Simulation summary

tetragonal Al$_2$Ni$_4$TiSc (P4/mmm, No. 123), indium-for-aluminum substitution (14-fold site), 1 in every 8 substituted; BEEF-vdW (remark: doubtful: it includes the strain energy of another functional's geometry); substitution energy 0.8 eV
tetragonal In$_4$ScN$_5$(100) slab (I4/m, No. 87), 14.6 Å thick film; DFT-r2SCAN; E$_{vac}$ − E$_{VBM}$ 4.4 eV
monoclinic TiNb$_3$Hf$_3$C$_7$ (Cm, No. 8), neutral hafnium vacancy defect (site 3 of 3), 42-atom supercell, elemental reference states; DFT-HSE06 (remark: doubtful: it includes the strain energy of another functional's geometry); formation enthalpy 8.6 eV
monoclinic Zr$_3$GeSi (C2/m, No. 12), neutral zirconium vacancy defect (next to 2 Ge and 2 Si), simulation box of 30 atoms; DFT-PBEsol; density of states within about 0.4 eV of the Fermi energy 0.675 states/eV per atom
SnPtSSe3 (P3m1), neutral Sn vacancy, 24-atom cell; r2SCAN+D3(BJ); average displacement of first-nearest-neighbor atoms away from the defect site -0.006 Å; max. displacement of host atoms 0.160 Å
hexagonal Sn$_3$PtRh$_2$La$_3$(10$\bar{1}$0) slab (P$\bar{6}$2m, No. 189), 12.9 Å thick film; DFT-PBEsol; WF 2.8 eV
tetragonal Al$_2$YLa(110) slab (P4/mmm, No. 123), 20.6 Å thick film; DFT-r2SCAN; density of states within about 0.2 eV of the Fermi energy 0.470 states/eV per atom
KCd2F5 (Immm), neutral H interstitial, 32-atom cell; DFT-r2SCAN; max. displacement of host atoms 0.571 Å
Sc3NiAl3Si2 (P-62m), (10-10) surface, 22.7 Å film; vdW-DF2; WF 3.7 eV
tetragonal MoW$_6$Nb (P4/mmm, No. 123), neutral molybdenum antisite on the tungsten site (site 3 of 3), simulation box of 32 atoms; DFT-PBEsol; density of states within about 0.4 eV of the Fermi energy 0.441 states/eV per atom
monoclinic Sc$_6$GeTe$_4$S (C2/m, No. 12); DFT-r2SCAN; incompressibility 67 GPa
D03 Fe$_3$Ge, copper-for-iron substitution (next to 8 Fe), 16.7% Cu doping; DFT-PBEsol; density of states within about 0.4 eV of the Fermi energy 0.977 states/eV per atom; degree of spin polarisation around E$_F$ -28.72 %; net μ$_{spin}$ per cell 7.788 Bohr magnetons; maximum site-projected spin moment 2.590 Bohr magnetons
monoclinic Bi$_2$Sr$_2$O$_5$ (P2$_1$/c, No. 14), neutral oxygen vacancy defect (site 2 of 3), 36-atom supercell, elemental reference states; WC (remark: doubtful: it includes the strain energy of another functional's geometry); formation enthalpy 3.2 eV
trigonal RhNiF$_6$ (P312, No. 149); DFT-r2SCAN (remark: without LO-TO splitting); maximum zone-center phonon frequency (no LO-TO splitting) 559 cm⁻¹
rhombohedral Cu$_8$Ag(0001) slab (R$\bar{3}$, No. 148), 12.5 Å thick film; r2SCAN+D4 (remark: doubtful); density of states within about 0.2 eV of the Fermi energy 0.330 states/eV per atom
monoclinic Zn$_4$HgS$_3$Te$_2$(010) slab (Cm, No. 8), 4.1 Å thick film; r2SCAN+rVV10+SOC (remark: doubtful: it includes the strain energy of another functional's geometry); E$_{surf}$ 0.4 J m-2